- orthorhombic RbCa2Cl5 (space group Immm): DFT-HSE06 mean atomic volume 27.7 Å^3/atom
- CdMg5Te6 (space group Cm): DFT-PBEsol mean atomic volume 33.6 Å^3/atom
- cubic NbFeCoGa (space group F-43m): DFT-PBEsol mean atomic volume 12.6 Å^3/atom
- MgNbOsGa (space group F-43m): DFT-r2SCAN mean atomic volume 15.4 Å^3/atom
- orthorhombic InGa2N2As (space group Imm2): DFT-PBEsol mean atomic volume 15.9 Å^3/atom
- tetragonal BaSr2Mg (space group P4mm): DFT-r2SCAN mean atomic volume 49.3 Å^3/atom
- monoclinic TaTiP2 (space group Pc): DFT-PBEsol mean atomic volume 15.3 Å^3/atom
- orthorhombic CaTi2N3 (space group Immm): DFT-PBEsol mean atomic volume 11.6 Å^3/atom
- orthorhombic Ni4Pd (space group Immm): DFT-r2SCAN mean atomic volume 11.5 Å^3/atom
- tetragonal V2Fe3Al (space group P4/mmm): DFT-PBEsol mean atomic volume 11.3 Å^3/atom
- orthorhombic Ti6WAl5 (space group Cmmm): SevenNet-0 (machine-learned potential) mean atomic volume 16.3 Å^3/atom
- tetragonal FeAu4Zn3 (space group P4/mmm): DFT-PBEsol mean atomic volume 15.1 Å^3/atom
- triclinic Sn2HgBi2 (space group P-1): DFT-PBEsol mean atomic volume 28.3 Å^3/atom
- MgIn2Po4 (space group I-42m): DFT-PBEsol mean atomic volume 37.0 Å^3/atom
- monoclinic HgZn2CdS4 (space group Pm): PET-MAD-S 1.6+D3(BJ) (machine-learned potential) mean atomic volume 22.1 Å^3/atom
- InBi3SSeTe4 (space group Cm): rVV10 mean atomic volume 32.6 Å^3/atom